Calculations on CH3CHCHC* → CH2CHCHC* + H* on Al/Sc-terminated Al3Sc(111) with rev-vdW-DF2 (remark: not checked against measurements) yield a reaction energy for separately adsorbed reactants and products of -0.15 eV. Calculations on a C atom (bonded to H and 2 C; one of 6 alike) of gaseous benzene (C6H6) (isolated molecule) with RPBE ΔSCF on r²SCAN+rVV10 geometries yield a C 1s XPS binding energy on the vacuum scale with single-line experimental calibration of 290.23 eV and a C 1s chemical shift referenced to the carbon atom bonded to 4 H in the free CH4 molecule of -0.61 eV. With hybrid DFT (HSE06), we obtain for V_O defect in the interface region of SiO2 on GaN(1-100) (within a-SiO2, 4.3 Å beyond interface 2, first shell of 2 Si) (remark: one site in one model; shallow levels aren't counted) an equilibrium charge state with EF = E_VBM of GaN of 2 e and a stable defect charge state at EF = EC of GaN of 0.00 e. Calculations on polar orthorhombic (Pca21) ZrO2 with Ce on 6.25% of the cation sites ((001) film with εxx = εyy = -3% in the film plane, one Zr30Ce2O64 SQS supercell, homogeneous reversal, former spacer layers carrying the polarization afterwards and former polar layers acting as spacers) with r²SCAN+rVV10 yield a mean distance moved by the anions relative to the cations of 0.604 angstrom and an effective anion charge averaged over the switching path of -2.07 e. Calculations on NH3 adsorbed on bare β-Ga2O3(010) (coverage 0.73 per nm², intact) with RPBE-D3//r²SCAN+rVV10 (remark: the surface is metastable, as it has a lower form) yield an adsorption energy (negative if bound) of -1.67 eV. Calculations on the dissociative attachment of a free electron to AsCl2Br (gas phase, products AsCl2⁻ and Br) with B2GP-PLYP-D3(BJ)//ωB97X-D3(BJ) (remark: not checked against measurements; a ground state's spin is unsure) yield a thermochemical onset at 0 K of 0.86 eV. Calculations on the F_C-B_Si associate in 4H-carborundum (4H polytype, charge 0, on the C site with 4 Si at 1.89 Å and the Si site with 4 C at 1.89 to 1.90 Å, atom: F with 1 Si at 1.64 Å, part of the defect) with DFT (r2SCAN) yield a ground-state q_Bader(F) of -0.93 e. With scalar-relativistic Hartree-Fock, we obtain for the titanium–ruthenium neutral-atom pair in isolation (lowest electronic state found, relative to the separated-atom limit) (remark: not checked against measurements) a potential energy of interaction with the atoms 1.2 Å apart of 37.20 eV, a potential energy of interaction with the atoms 1.3 Å apart of 21.99 eV, a potential energy of interaction with the atoms 1.4 Å apart of 13.08 eV, a potential energy of interaction with the atoms 1.5 Å apart of 8.201 eV and a potential energy of interaction with the atoms 1.6 Å apart of 5.807 eV. Calculations on the gas-phase dissociation SiMe2(OtBu) → SiMe2 + OtBu with r²SCAN-D4//ωB97X-D3(BJ) (remark: not checked against measurements) yield a dissociation energy at 0 K of 3.92 eV. With DFT (r2SCAN), we obtain for an O atom (neighbours Ga at 1.87 Å (which has 4 O), Ga at 1.88 Å (4 O), Ga at 1.89 Å (4 O); 2.96 Å from the defect) at an O vacancy holding one H (charge 0; as H on metal; the missing O was bonded to 2 Ga and 1 Zn; nearest metals Ga at 1.8 Å, Zn at 2.0 Å, Ga at 2.2 Å, Ga at 2.6 Å and Ga at 2.8 Å) in amorphous oxide of Ga and Zn in the atomic ratio 5:1 (remark: not checked against measurements; a learned potential made the glass; this form is never the stable one in HSE06) a ¹⁷O Fermi contact term of -97.0 MHz, a principal ¹⁷O hyperfine coupling constant of smallest magnitude of -90.0 MHz, a ¹⁷O hyperfine tensor eigenvalue of second-largest magnitude of -90.0 MHz and a largest-magnitude ¹⁷O A-tensor principal component of -111 MHz. With PBE0-D3(BJ), we obtain for the gas-phase reaction (CH3)3CNH2 → CH3C(CH2)CH3 + NH3 (remark: the same calculation in ωB97M-V missed its lab check on main-group barriers) a single-step activation enthalpy at 298 K of 279.8 kJ/mol and an activation entropy ΔS‡ at 298 K, 1 bar, one step of 7 J/(mol K). Calculations on gaseous PtF6 (name: platinum hexafluoride) with ωB97X-D3(BJ) yield a Hirshfeld charge q(Pt) of 1.05 e, a minimum Hirshfeld charge on a single F atom of -0.19 e, a most positive Hirshfeld charge on a single F atom of -0.15 e, a Hirshfeld spin on Pt of 1.03, a minimum F atomic spin population (Hirshfeld) of 0.15 and a max. Hirshfeld spin on any one F atom of 0.19. With PBE0-D3(BJ)/SMD//B3LYP-D4, we obtain for the reaction in water of the HF2⁻ anion with the silicon nitride model compound Si(NH2)2F-NHSiH3 to break the Si–N bond (6 additional explicit H₂O, etchant at 1 mol L⁻¹, associative reaction path) (remark: this method missed its lab check) a ΔG of the reactant complex vs. separated reactants (25 °C) of 20.4 kJ/mol, a Gibbs free energy of the first transition state (Si-F bond formation) relative to the separated reactants at 25 °C of 39.0 kJ/mol, a free energy of intermediate 1 (adduct) at 25 °C with respect to the separated reactants of -27.4 kJ/mol, a ΔG(separated reactants → adduct Int2) at 25 °C of 16.0 kJ/mol, a free energy of the third activated complex (H transfer) relative to the sum of the individual reactant free energies at 25 °C of 19.2 kJ/mol and a Gibbs energy ΔG at 25 °C of the third intermediate (an adduct) referenced to infinitely separated reactants of 2.9 kJ/mol. Calculations on the gas-phase dissociative electron attachment e⁻ + Si(nPr)F2 → Si(nPr)F⁻ + F with r²SCAN-D4//ωB97X-D3(BJ) (remark: not checked against measurements) yield a thermochemical onset at 0 K of 4.78 eV. Calculations on the reaction [C5H6O2]H* + Ti(NMe2)4 → [C5H6O2]Ti(NMe2)3* + HNMe2 (Ti(NMe2)4 = tetrakis(dimethylamido)titanium) at a full inhibitor layer of acetylacetone (enol) (bound by Hacac → C5H7O2* + ½ H2; 2.5 per nm²), less one molecule per cell, on pristine Ru(0001) (1.57 nm² supercell, gas pressure 10 Pa) with transition-state theory on r²SCAN+rVV10 (remark: not checked against measurements; with estimated vibrations) yield a log10 of the first-order pre-exponential factor for reaction of the adsorbed species in s⁻¹ at 250 °C of 8.1, a log10 of the rate constant from the adsorbed state in s⁻¹ at 250 °C of 10.2, a log10 of the back-reaction rate constant in s⁻¹ at 250 °C of 10.1 and a base-10 logarithm of the reactive sticking coefficient, 250 °C of -0.4. With DFT (r2SCAN), we obtain for an O atom (bonded to 2 In and 2 Zn; 3.30 Å from the defect) at an O vacancy holding two H (charge +2; as one H on metal and a hydroxyl; the missing O was bonded to 3 In and 1 Zn; nearest metals Zn at 1.9 Å, In at 2.2 Å, In at 2.2 Å, In at 2.7 Å and Zn at 3.3 Å) in amorphous oxide of In and Zn in the atomic ratio 1:1 (remark: such values missed their lab check; a learned potential made the glass; the structure isn't a minimum in HSE06) a ¹⁷O quadrupole coupling constant (C_Q) of -1.76 MHz and a η (EFG) of 0.56. Calculations on the rupture of the Si–O bond in the Si(OH)2-O moiety of the Si(OH)2O(SiH2O)2 ring (a cluster mimicking strained SiO2) by H3PO4 in aqueous medium (3 additional explicit H₂O, etchant at 1 mol L⁻¹, associative reaction path) with ωB97M-V/SMD//B3LYP-D4 (remark: this method missed its lab check) yield an E_elec(RC) rel. to isolated reactants of -51.2 kJ/mol, a relative electronic energy of TS1 (Si–O bond forming, separated reactants = 0) of -8.1 kJ/mol, an electronic energy of adduct IM1 with respect to the separated reactants of -24.2 kJ/mol, an electronic energy of the second saddle point (H transfer) relative to the separated-reactant asymptote of -10.6 kJ/mol, an electronic energy of the adduct intermediate IM2 with respect to the separated reactants of -25.6 kJ/mol and an electronic energy of the third transition state relative to the separated reactants (Si-O breaks and 2 H transfers) of 14.7 kJ/mol. Calculations on the reaction [CHO2]* + Ru(tmm)(CO)3 → [CHO2]Ru(tmm)(CO)2* + CO (Ru(tmm)(CO)3 = tricarbonyl(trimethylenemethane)ruthenium) at a full inhibitor layer of HCOOH (bound by HCOOH → CHO2* + ½ H2; 5.6 per nm²) on bare TiN(100) (1.78 nm² cell) with r²SCAN+rVV10 (remark: not checked against measurements) yield an energy of the adsorbed products relative to the separated reactants of 1.40 eV and a ΔE, separated reactants → separated products of 1.41 eV. With LAK on r²SCAN geometries, we obtain for GaN (P63mc) at a doping level of 1.2×10²¹ cm⁻³ (2.78% substitution of Ga by Si) (periodic dopants in the neutral charge state, lattice vectors of the r2SCAN-relaxed undoped host, spin-orbit effects omitted) (remark: the same calculation in HSE06 missed its lab check) a calculated energy gap change due to doping, between the band edges of host character of -0.024 eV. With transition-state theory on optB88-vdW//r²SCAN+rVV10, we obtain for the reaction O-H* + MoCl5 → O-MoCl4* + HCl at a full inhibitor layer of benzotriazole (bound by benzotriazole + OH* → C6H4N3* + H2O; 2.1 per nm²) on amorphous SiO2 with 4.1 OH per nm² (1.45 nm² cell, gas at 10 Pa) (remark: not checked against measurements; one patch of a glass that a learned potential made; the slab has a lower form; with estimated vibrations) an activation energy for reaction out of the adsorbed state from the Arrhenius equation at 400 °C of 0.93 eV, a log10 of the rate constant from the adsorbed state in s⁻¹ at 400 °C of 6.2, a log10 of the back-reaction rate constant in s⁻¹ at 400 °C of 9.8 and a base-10 logarithm of the reactive sticking coefficient, 400 °C of -3.6. Calculations on EtOH adsorbed on fluorinated monoclinic ZrO2(-111), with 18.0 F per nm² (non-dissociative adsorption, θ = 0.75 nm⁻²) with r²SCAN+rVV10 (remark: the surface is metastable, as it has a lower form; a bond of the surface opens) yield a shortest O(adsorbate)-Zr(surface) bond length of 2.26 angstrom, an O-H(ads)···F hydrogen bond length (shortest, H···F) of 1.64 angstrom, a largest C-O bond length change, adsorbed minus free molecule of 0.041 angstrom, a largest O-H bond length change, adsorbed minus free molecule of 0.020 angstrom and a largest C-H bond length change, adsorbed minus free molecule of -0.013 angstrom. With HSE06 ΔSCF on r²SCAN geometries, we obtain for the H_i-As_Ga associate in gallium monoarsenide (charge +1, atom: Ga with 4 As at 2.44 to 2.50 Å, 4.0 Å from the defect) (remark: such values missed their lab check, which had only other elements; one k-point can split like atoms by about 0.3 eV) a Ga 2p core-level shift relative to the perfect crystal of 0.30 eV. Calculations on the gas-phase dissociative ionization e⁻ + As(vinyl)2 → As(vinyl) + C2H3⁺ + 2 e⁻ with r²SCAN-D4//ωB97X-D3(BJ) (remark: not checked against measurements) yield a thermochemical onset at 0 K of 11.72 eV. With r²SCAN+rVV10, we obtain for pseudomorphic Pd on Pt(100) (remark: this method missed its lab check on wetting; this method wrongly makes the bulk metal magnetic) a formation energy per atom of monolayer 1 relative to the unstrained bulk metal (negative = wetting) of -0.20 eV, a formation energy per atom of monolayer 2 relative to the unstrained bulk metal of -0.01 eV, a formation energy per atom of monolayer 3 relative to the unstrained bulk metal of 0.01 eV and a change in surface energy on adding the first monolayer, relative to the bulk metal of -0.42 J m⁻².